When Au (Fm-3m) is measured, the mean surface energy is 1.4 J/m² (solid-vapor). SevenNet-l3i5 (machine-learned potential) predicts that the fcc Au(111) surface (4.7 Å thin film) has a surface energy of 0.79 J/m2.